1. SiMe3(NHSiMe3) adsorbed on dried amorphous SiO2, with strained, exposed Si and 1.4 free OH per nm², 0.69 intact molecules per nm²: ωB97M-V//r²SCAN+rVV10 (remark: the same calculation in r2SCAN+rVV10 missed its lab check; one small patch, and a learned potential made the glass; the surface is metastable, as it has a lower form) adsorption energy (negative if bound) -1.81 eV
2. aniline adsorbed on Si(111), with one CH3 on each top Si atom, 0.87 intact molecules per nm²: HSE06-D3//r²SCAN+rVV10 (remark: not checked against measurements) adsorption energy (negative if bound) -0.45 eV
3. WF6 on an amorphous Al2O3 film surface with [OH] = 7.2 nm⁻², 0.90 intact molecules per nm²: RPBE-D3//r²SCAN+rVV10 (remark: not checked against measurements; one small patch, and a learned potential made the glass; the surface is metastable, as it has a lower form; a bond of the surface opens) adsorption energy (negative if bound) -0.85 eV
4. BCl3 on aminated monoclinic HfO2(001) bearing 3.8 nm⁻² bridging NH2 and 3.8 nm⁻² bridging OH, 0.95 intact molecules per nm²: ωB97M-V//r²SCAN+rVV10 (remark: not checked against measurements; the surface is metastable, as it has a lower form) adsorption energy (negative if bound) -1.76 eV